Simulation summary

r²SCAN run on MgCd3S3Se in Cm finished: CBM effective mass = 0.18 m0
BEEF-vdW run on Zn2HgAsI3 in Pm finished: CBM effective mass = 0.14 m0
AM05 run on Sn2PbSiO8 in C2/m (remark: doubtful: the gap is so narrow that the bands may be inverted) finished: CBM effective mass = 0.18 m0
MN15-L run on ZrIrBi in F-43m finished: CBM effective mass = 0.14 m0